Computed values

We ran DFT-r2SCAN on an O atom (bonded to 2 In and 1 Zn; to 2 In and 2 Zn without the defect; 3.07 Å from the defect) at an O vacancy holding one H (charge +1; as H on metal; the missing O was bonded to 3 In and 1 Zn; nearest metals Zn at 1.7 Å, In at 2.2 Å, In at 2.5 Å, In at 2.6 Å and In at 3.4 Å) in amorphous multicomponent oxide with In, Ga and Zn cations in a mole ratio of 3:1:2 (remark: such values missed their lab check; a learned potential made the glass; includes a lasting rearrangement of the glass) and found that its quadrupole coupling C_Q of ¹⁷O is 4.84 MHz and its field-gradient asymmetry η is 0.21. When an O atom (bonded to 1 In and 3 Zn at 1.93 to 2.11 Å) in amorphous multicomponent oxide with In, Ga and Zn cations in a mole ratio of 1:3:6 (defect-free, quenched sample 1) is calculated with r2SCAN with semicore states (remark: such values missed their lab check; a learned potential made the glass), the quadrupole coupling C_Q of ¹⁷O is 2.27 MHz. We ran HSE06 on r2SCAN geometries on an O atom (bonded to 2 In and 1 Ga; 2.89 Å from the defect) at an O vacancy holding one H (charge +1; as H on metal; the missing O was bonded to 2 In and 1 Ga; nearest metals Ga at 1.7 Å, In at 2.1 Å, In at 2.8 Å, Ga at 3.1 Å and Ga at 3.2 Å) in a-InGaO (In:Ga = 1:1) (remark: such values missed their lab check; a learned potential made the glass) and found that its quadrupole coupling C_Q of ¹⁷O is 5.65 MHz. When an O atom (of a hydroxyl; neighbours In at 2.12 Å (which has 6 O), In at 2.22 Å (5 O); H at 0.974 Å; 0.97 Å from the defect) at interstitial H (charge -1; as a hydroxyl; nearest metals In at 2.4 Å, In at 2.5 Å, Zn at 2.6 Å, Zn at 2.8 Å and Ga at 3.1 Å) in low-density non-crystalline InGaZnO4 (mass density 5.24 g/cm³) is calculated with HSE06 on r2SCAN geometries (remark: such values missed their lab check; a learned potential made the glass; metals trap two of the electrons, and in HSE06 such forms are almost never as stable as charge +1; includes a lasting rearrangement of the glass; the sign means little, as η is near 1), the quadrupole coupling C_Q of ¹⁷O is 6.05 MHz and the field-gradient asymmetry η is 0.71. When an O atom (bonded to 1 In, 1 Ga and 2 Zn; 3.27 Å from the defect) at an O vacancy (charge 0; the missing O was bonded to 1 In, 1 Ga and 1 Zn; nearest metals Ga at 1.5 Å, In at 1.9 Å, Zn at 2.5 Å, Ga at 3.4 Å and Zn at 3.5 Å) in amorphous multicomponent oxide with In, Ga and Zn cations in a mole ratio of 2:1:1 is calculated with HSE06 on r2SCAN geometries (remark: such values missed their lab check; a learned potential made the glass), the quadrupole coupling C_Q of ¹⁷O is 3.87 MHz. When an O atom (bonded to 1 In, 1 Ga and 1 Zn; 3.11 Å from the defect) at an O vacancy (charge 0; the missing O was bonded to 2 In and 2 Ga; nearest metals Ga at 1.5 Å, Ga at 1.9 Å, In at 2.4 Å, In at 2.5 Å and Zn at 3.5 Å) in amorphous In-Ga-Zn oxide (In:Ga:Zn = 4:2:3) is calculated with HSE06 on r2SCAN geometries (remark: such values missed their lab check; a learned potential made the glass; it may ionize in a larger cell), the quadrupole coupling C_Q of ¹⁷O is 4.19 MHz. We ran HSE06 on r2SCAN geometries on an O atom (bonded to 1 In, 1 Ga and 2 Zn; to 2 In, 1 Ga and 1 Zn without the defect; 2.44 Å from the defect) at interstitial H (charge -1; as H on metal; nearest metals In at 1.9 Å, In at 2.1 Å, Ga at 2.2 Å, Zn at 3.0 Å and Zn at 3.1 Å) in amorphous multicomponent oxide with In, Ga and Zn cations in a mole ratio of 5:1:3 (remark: such values missed their lab check; a learned potential made the glass; usually not the lowest form at this charge) and found that its quadrupole coupling C_Q of ¹⁷O is 3.03 MHz. We ran HSE06 on r2SCAN geometries on an O atom (bonded to 4 Zn; 2.72 Å from the defect) at interstitial H (charge -1; as H on metal; nearest metals Zn at 1.7 Å, Zn at 1.7 Å, Zn at 1.8 Å, Zn at 2.8 Å and In at 3.2 Å) in amorphous In-Zn oxide (In:Zn = 1:2) (remark: such values missed their lab check; a learned potential made the glass; it may ionize in a larger cell; usually not the lowest form at this charge) and found that its quadrupole coupling C_Q of ¹⁷O is 2.02 MHz. We ran HSE06 on r2SCAN geometries on an O atom (bonded to 3 In; 3.99 Å from the defect) at interstitial H (charge -1; as a hydroxyl; nearest metals In at 2.5 Å, In at 2.6 Å, In at 2.8 Å, In at 2.8 Å and Zn at 3.4 Å) in amorphous multicomponent oxide with In, Ga and Zn cations in a mole ratio of 10:1:1 (remark: such values missed their lab check; a learned potential made the glass; it may ionize in a larger cell; metals trap two of the electrons, and in HSE06 such forms are almost never as stable as charge +1) and found that its quadrupole coupling C_Q of ¹⁷O is 3.87 MHz. When an O atom (bonded to 1 In and 2 Ga at 1.81 to 2.09 Å) in amorphous multicomponent oxide with In, Ga and Zn cations in a mole ratio of 2:2:1 (defect-free, quenched sample 5) is calculated with r2SCAN with semicore states (remark: such values missed their lab check; a learned potential made the glass), the quadrupole coupling C_Q of ¹⁷O is 3.74 MHz. When an O atom (bonded to 3 In and 1 Zn at 2.10 to 2.23 Å) in a-InZnO (In:Zn = 2:1) (defect-free, quenched sample 2) is calculated with DFT-r2SCAN (remark: such values missed their lab check; a learned potential made the glass), the quadrupole coupling C_Q of ¹⁷O is 3.02 MHz and the field-gradient asymmetry η is 0.56. We ran LAK on r2SCAN geometries on an O atom (bonded to 3 Ga; 2.46 Å from the defect) at an O vacancy holding one H (charge -1; as H on metal; the missing O was bonded to 4 Ga; nearest metals Ga at 1.9 Å, Ga at 2.1 Å, Ga at 2.2 Å, Ga at 2.3 Å and Ga at 3.2 Å) in Ga2O3 (amorphous) (remark: such values missed their lab check; a learned potential made the glass; metals trap two of the electrons, and in HSE06 such forms are almost never as stable as charge +1) and found that its quadrupole coupling C_Q of ¹⁷O is 5.86 MHz. We ran DFT-r2SCAN on an O atom (bonded to 3 Ga; 2.75 Å from the defect) at an O vacancy holding two H (charge 0; as two H on metals; the missing O was bonded to 3 Ga; nearest metals Ga at 1.6 Å, Ga at 2.2 Å, Ga at 3.1 Å, Zn at 3.2 Å and Ga at 3.3 Å) in amorphous Ga-Zn oxide (Ga:Zn = 2:1) (remark: such values missed their lab check; a learned potential made the glass) and found that its quadrupole coupling C_Q of ¹⁷O is 5.53 MHz and its field-gradient asymmetry η is 0.28. When an O atom (neighbours Ga at 1.83 Å (which has 5 O), Ga at 1.88 Å (5 O), Zn at 1.93 Å (5 O); 3.88 Å from the defect) at interstitial H (charge -1; as H on metal; nearest metals Zn at 1.6 Å, Ga at 2.2 Å, Ga at 2.4 Å, Ga at 2.9 Å and Ga at 3.0 Å) in amorphous Ga-Zn oxide (Ga:Zn = 1:1) is calculated with DFT-r2SCAN (remark: such values missed their lab check; a learned potential made the glass; usually not the lowest form at this charge), the quadrupole coupling C_Q of ¹⁷O is 4.06 MHz and the field-gradient asymmetry η is 0.81. We ran LAK on r2SCAN geometries on an O atom (bonded to 2 In and 1 Ga; 3.15 Å from the defect) at interstitial H (charge -1; as H on metal; nearest metals Zn at 1.8 Å, In at 1.9 Å, Ga at 2.9 Å, Zn at 3.1 Å and In at 3.1 Å) in amorphous multicomponent oxide with In, Ga and Zn cations in a mole ratio of 3:2:1 (remark: such values missed their lab check; a learned potential made the glass; usually not the lowest form at this charge) and found that its quadrupole coupling C_Q of ¹⁷O is 5.53 MHz. We ran DFT-r2SCAN on an O atom (bonded to 3 Ga; 2.71 Å from the defect) at interstitial H (charge +1; as a hydroxyl; nearest metals Ga at 2.4 Å, Zn at 2.5 Å, Ga at 2.9 Å, In at 3.0 Å and In at 3.0 Å) in amorphous multicomponent oxide with In, Ga and Zn cations in a mole ratio of 1:3:2 (remark: such values missed their lab check; a learned potential made the glass) and found that its quadrupole coupling C_Q of ¹⁷O is 6.06 MHz and its field-gradient asymmetry η is 0.22. When an O atom (bonded to 2 In, 1 Ga and 1 Zn; 3.91 Å from the defect) at an O vacancy holding one H (charge -1; as H on metal; the missing O was bonded to 1 In, 1 Ga and 2 Zn; nearest metals In at 1.9 Å, Ga at 1.9 Å, Zn at 2.4 Å, Zn at 2.4 Å and Zn at 3.4 Å) in amorphous multicomponent oxide with In, Ga and Zn cations in a mole ratio of 2:1:3 is calculated with LAK on r2SCAN geometries (remark: such values missed their lab check; a learned potential made the glass; it may ionize in a larger cell; metals trap two of the electrons, and in HSE06 such forms are almost never as stable as charge +1), the quadrupole coupling C_Q of ¹⁷O is 1.32 MHz. When an O atom (bonded to 1 In, 1 Ga and 2 Zn at 1.95 to 2.16 Å) in amorphous multicomponent oxide with In, Ga and Zn cations in a mole ratio of 1:1:2 (defect-free, quenched sample 4) is calculated with LAK on r2SCAN geometries (remark: such values missed their lab check; a learned potential made the glass), the quadrupole coupling C_Q of ¹⁷O is -2.07 MHz. We ran DFT-r2SCAN on an O atom (bonded to 3 In; 3.96 Å from the defect) at an O vacancy (charge +2; the missing O was bonded to 2 In and 1 Ga; nearest metals Ga at 1.9 Å, In at 2.2 Å, In at 2.2 Å, In at 3.4 Å and In at 3.8 Å) in amorphous multicomponent oxide with In, Ga and Zn cations in a mole ratio of 3:1:1 (remark: such values missed their lab check; a learned potential made the glass; includes a lasting rearrangement of the glass) and found that its quadrupole coupling C_Q of ¹⁷O is -2.96 MHz and its field-gradient asymmetry η is 0.36. When an O atom (bonded to 2 Ga and 1 Zn at 1.88 to 1.99 Å) in amorphous multicomponent oxide with In, Ga and Zn cations in a mole ratio of 2:1:2 (defect-free, quenched sample 1) is calculated with HSE06 on r2SCAN geometries (remark: such values missed their lab check; a learned potential made the glass), the quadrupole coupling C_Q of ¹⁷O is 4.72 MHz. When an O atom (bonded to 1 In, 1 Ga and 1 Zn at 1.83 to 2.14 Å) in amorphous In-Ga-Zn oxide (In:Ga:Zn = 4:1:1) (defect-free, quenched sample 4) is calculated with r2SCAN with semicore states (remark: such values missed their lab check; a learned potential made the glass), the quadrupole coupling C_Q of ¹⁷O is 4.90 MHz. We ran HSE06 on r2SCAN geometries on an O atom (bonded to 3 In; 2.55 Å from the defect) at interstitial H (charge -1; as a hydroxyl; nearest metals In at 2.4 Å, In at 2.5 Å, In at 2.6 Å, Ga at 2.9 Å and In at 2.9 Å) in a-InGaO (In:Ga = 3:1) (remark: such values missed their lab check; a learned potential made the glass; it may ionize in a larger cell; metals trap two of the electrons, and in HSE06 such forms are almost never as stable as charge +1) and found that its quadrupole coupling C_Q of ¹⁷O is 5.62 MHz. We ran r2SCAN with semicore states on an O atom (bonded to 2 Ga and 2 Zn at 1.84 to 2.42 Å) in a-GaZnO (Ga:Zn = 1:2) (defect-free, quenched sample 1) (remark: such values missed their lab check; a learned potential made the glass) and found that its quadrupole coupling C_Q of ¹⁷O is 4.61 MHz. When an O atom (bonded to 4 Zn; 3.21 Å from the defect) at an O vacancy holding one H (charge +1; as H on metal; the missing O was bonded to 2 In and 2 Zn; nearest metals In at 2.1 Å, Zn at 2.2 Å, In at 2.5 Å, Zn at 2.7 Å and Zn at 2.7 Å) in a-InZnO (In:Zn = 1:3) is calculated with DFT-r2SCAN (remark: such values missed their lab check; a learned potential made the glass), the quadrupole coupling C_Q of ¹⁷O is 4.62 MHz and the field-gradient asymmetry η is 0.08.